Simulation summary

Crystal & Space group & System & Functional & Remark & Formation energy per atom [eV per atom] \\
\hline
Zn$_{2}$WCu$_{12}$ & C2/m & - & PET-OMat-S (machine-learned potential) & - & 0.2 \\
SnGe$_{7}$Si$_{4}$ & Pm & - & SOGGA11 & - & 0.0 \\
Ta$_{2}$Cr$_{2}$O$_{11}$ & R-3m & isolated sheet, 1-layer & r2SCAN+rVV10 & - & -2.3 \\
CaPdMnGe$_{2}$ & I-4m2 & - & DFT (LDA) & doubtful: it includes the strain energy of another functional's geometry & -0.5 \\
In$_{8}$Sn$_{3}$ & C2/m & - & GAM & doubtful: it includes the strain energy of another functional's geometry & 0.0 \\
PdAl$_{3}$ & Pnma & - & DFT-HSE06 & doubtful: it includes the strain energy of another functional's geometry & -0.6 \\
Y2Ru4BCP2 & C2/m & - & DFT-HSE06 & doubtful: it includes the strain energy of another functional's geometry & -0.9 \\
Ba$_{4}$SiGeTe$_{8}$ & Pm & - & DFT-PBEsol & - & -1.0 \\
Sr$_{4}$Rh$_{2}$Au$_{2}$CN & I4/mmm & - & DFT (LDA) & doubtful: it includes the strain energy of another functional's geometry & -0.6 \\
PbZnO$_{2}$ & P4mm & - & SevenNet-0 (machine-learned potential) & doubtful: it includes the strain energy of another functional's geometry & -1.1 \\
ordered Sn$_{0.0625}$Si$_{0.4375}$Ge$_{0.5}$ & P3m1 & - & SevenNet-0 (machine-learned potential) & - & 0.0 \\
Ba$_{2}$Sr$_{8}$Mg & C2/m & - & r2SCAN+SOC & doubtful: it includes the strain energy of another functional's geometry & 0.0 \\